{"formula": "cotunnite hafnium oxide", "xc": "HSE06 hybrid DFT", "computed band-gap energy [eV]": 4.98, "measured": "HfO2 (phase not stated): band gap = 5.68 eV"}
{"formula": "selenium monobromide", "sg": "R-3, rhombohedral", "xc": "HSE06 hybrid DFT", "computed band-gap energy [eV]": 1.93}
{"formula": "manganese(III) arsenate", "sg": "I4_1md, tetragonal", "xc": "r2SCAN+rVV10", "computed band-gap energy [eV]": 0.00}
{"formula": "SrCaHf2O6", "sg": "R3", "xc": "r2SCAN meta-GGA", "computed band-gap energy [eV]": 5.05}
{"formula": "BeKH3", "sg": "Pnma, orthorhombic", "xc": "HSE06 hybrid DFT", "computed band-gap energy [eV]": 5.42}
{"formula": "Cs2CuInCl6", "sg": "P-3m1", "xc": "HSE06 hybrid DFT", "computed band-gap energy [eV]": 2.97}
{"formula": "barium pentafluoroaluminate", "sg": "Pnma, orthorhombic", "xc": "r2SCAN meta-GGA", "computed band-gap energy [eV]": 8.09}
{"formula": "VNbTi4Li4F30", "sg": "I4_1/a, tetragonal", "xc": "HSE06 hybrid DFT", "computed band-gap energy [eV]": 4.77}
{"formula": "YSbO4", "sg": "P2/c, monoclinic", "xc": "HSE06 hybrid DFT", "computed band-gap energy [eV]": 4.61}
{"formula": "RhLu3O6", "sg": "P2_1/c, monoclinic", "xc": "HSE06 hybrid DFT", "computed band-gap energy [eV]": 3.72}
{"formula": "ZrP2S6", "sg": "P42/m", "xc": "HSE06 hybrid DFT", "computed band-gap energy [eV]": 2.52}
{"formula": "AgTe3I", "sg": "Pmna", "xc": "HSE06 hybrid DFT", "computed band-gap energy [eV]": 1.58}